PBEsol on HSE06 geometries predicts that a Ga dopant on a Si site (Ga_Si) in 3C-SiC (3C polytype, charge 0, spin 1/2, about C3v symmetry, nucleus: Si with 4 C at 1.88 to 1.89 Å, 3.47 Å from the atom with the most spin, mean of 3 alike) (remark: the isotropic part lacks core polarization) has an isotropic hyperfine interaction with the ²⁹Si nucleus of 4.04 MHz and an anisotropic ²⁹Si hyperfine constant b (A∥ = a + 2b) of -0.20 MHz.

HSE06 predicts that a vacancy–Te defect pair (V_Si–Te_Si) in Si (charge 0, spin 1, about C3v symmetry, nucleus: Si with 4 Si at 2.35 to 2.37 Å, 2.37 Å from the atom with the most spin, mean of 6 alike) (remark: the ground state is unsure; the isotropic part lacks core polarization) has an isotropic hyperfine interaction with the ²⁹Si nucleus of -10.2 MHz and an anisotropic ²⁹Si hyperfine constant b (A∥ = a + 2b) of -2.33 MHz.